## AlAs (F-43m), full screw dislocation, Burgers vector 1/2⟨110⟩, line along ⟨110⟩, core structure: glide set, reconstructed with a double period, dipole array with cores 20 Å apart
dielectric-dependent r²SCAN hybrid on r²SCAN geometries results
remark: the same calculation in r2SCAN missed its lab check; the lowest core is split in two, so its energy depends on the cell; the structures' cores lie at unlike spacings
ΔE_core per unit dislocation length, referenced to the core configuration most stable in r2SCAN: 0.053 eV/Å